Simulation summary

Calculations on ZrAgDyS$_4$ (Imma) with HSE06 hybrid DFT (remark: 4f levels left out) yield a calculated least direct gap of 1.43 eV.

With r2SCAN meta-GGA, we obtain for CuPd$_3$Sb$_8$ (R$\bar{3}$) a mean interband ε2 from 800 to 2500 nm of 45.